crystal  symmetry  experiment  theory  remark  magnetization M [μB/atom]
theta-Al2O3  C2/m  -  r2SCAN+rVV10  -  0.0
rubidium hexaiodostannate (Rb2SnI6)  Fm-3m, no. 225  -  r2SCAN+rVV10  -  0.0
CsCo3O6  C2/m  -  r2SCAN+U  -  0.0
Hf5BN4  I4/m, no. 87  -  DFT-r2SCAN  -  0.0
ordered Sr0.8Ca0.2Cl2  I4/m, no. 87  -  r2SCAN+rVV10  -  0.0
MgMnO3  R-3  -  r2SCAN+U  -  0.6
HfZr2Rh3  Immm  -  DFT-r2SCAN  -  0.0
V2Ru3In  P4/mmm  -  DFT-PBEsol  -  0.0
KAu4Sn6  Fddd, no. 70  -  DFT-r2SCAN  -  0.0
TbTi2N  Cmmm, no. 65  -  DFT-r2SCAN  4f moments left out  0.0
BaIn2Bi  Cmcm, no. 63  -  r2SCAN+rVV10  -  0.0
Co4InGe3  R3, no. 146  -  DFT-r2SCAN  -  0.4
Mn3Cu  Cmcm  -  DFT-r2SCAN  -  0.9
Ni3Fe2(SeO3)6·2H2O  P-1, no. 2  -  r2SCAN+U+rVV10  -  0.0
Ra8Y4CuW3O24  I4/mmm, no. 139  -  r2SCAN+U+rVV10  -  0.0
Rb3AuSn4  Pmmn, no. 59  -  DFT-r2SCAN  -  0.0
molybdenum trifluoride (MoF3)  R-3c, no. 167  -  DFT-HSE06  -  0.0
VCo  I41/amd, no. 141  -  DFT-r2SCAN  -  0.0
KLaCu2As2  P-3m1  -  DFT-r2SCAN  -  0.0
rhombohedral BFO  -  BiFeO3 (perovskite): saturation moment per atom = 0.01 μB (in a saturating field, 5 K, weak ferromagnetism of canted antiferromagnet, epitaxial film, SQUID magnetometry)  DFT-HSE06  -  0.0
Mn5Al  P-3m1, no. 164  -  DFT-r2SCAN  -  0.6
Ba8V7O22  C2/m, no. 12  -  r2SCAN+U  the magnetic order is undecided  0.2
TlGeS2  Pnma, no. 62  -  r2SCAN+rVV10  -  0.0
Sn3Te4  R-3m  -  rev-vdW-DF2  -  0.0